LaScSi₃ (space group Cmcm, no. 63) by DFT-r2SCAN → electrical resistivity at 300 K 38 micro-ohm cm
Ho₃N₂Se (space group P6₃/mmc, no. 194) by DFT-r2SCAN → electrical resistivity at 300 K 25 micro-ohm cm
HfTi3N4 (space group Cmmm) by DFT-r2SCAN → electrical resistivity at 300 K 23 micro-ohm cm
Zr4CN3 (space group R-3m) by DFT-PBEsol → electrical resistivity at 300 K 14 micro-ohm cm
Ti2Ge (space group P-62m) by DFT-r2SCAN → electrical resistivity at 300 K 36 micro-ohm cm
HfTi₃N₂ (space group Amm2, no. 38) by DFT-r2SCAN → electrical resistivity at 300 K 28 micro-ohm cm
ErNi2Ge2 (space group I4/mmm) by DFT-r2SCAN → electrical resistivity at 300 K 23 micro-ohm cm
Sc2NCl2 (space group P-3m1) by DFT-r2SCAN → electrical resistivity at 300 K 40 micro-ohm cm